{"compound": "Mg6Pt5H7", "space_group": "C2/m", "method": "r2SCAN", "volumetric mass density [g/cm3]": 9.23, "formation energy with respect to competing phases [meV per atom]": 49, "cohesive energy E_c [eV atom⁻¹]": 3.61, "N(E_F) [per eV per atom]": 0.17}
{"compound": "orthorhombic Ba₃LaSi₄", "space_group": "Pmm2", "method": "r2SCAN", "volumetric mass density [g/cm3]": 4.58, "formation energy with respect to competing phases [meV per atom]": 63, "cohesive energy E_c [eV atom⁻¹]": 4.14, "N(E_F) [per eV per atom]": 0.50}
{"compound": "orthorhombic AlIr₂V₃O₁₂", "space_group": "Imm2", "method": "r²SCAN+U", "volumetric mass density [g/cm3]": 5.91, "formation energy with respect to competing phases [meV per atom]": 55}
{"compound": "orthorhombic AgNbSe₃", "space_group": "Pnma", "method": "r²SCAN+rVV10", "volumetric mass density [g/cm3]": 5.81, "formation energy with respect to competing phases [meV per atom]": 90, "cohesive energy E_c [eV atom⁻¹]": 4.18}
{"compound": "rhombohedral CrH₃ (chromium trihydride)", "space_group": "R-3c", "method": "r2SCAN", "volumetric mass density [g/cm3]": 2.87, "formation energy with respect to competing phases [meV per atom]": 97, "cohesive energy E_c [eV atom⁻¹]": 2.53}
{"compound": "trigonal MgRhGa", "space_group": "P-3m1", "method": "r2SCAN", "volumetric mass density [g/cm3]": 7.25, "formation energy with respect to competing phases [meV per atom]": 69, "cohesive energy E_c [eV atom⁻¹]": 3.87, "N(E_F) [per eV per atom]": 0.40}
{"compound": "BaPdCu", "space_group": "P-6m2", "method": "LDA", "volumetric mass density [g/cm3]": 7.37, "formation energy with respect to competing phases [meV per atom]": 106, "N(E_F) [per eV per atom]": 0.40}
{"compound": "tetragonal Ca₂CuN₂", "space_group": "I4/mmm", "method": "r2SCAN", "volumetric mass density [g/cm3]": 3.70, "formation energy with respect to competing phases [meV per atom]": 31, "cohesive energy E_c [eV atom⁻¹]": 4.23, "N(E_F) [per eV per atom]": 0.52}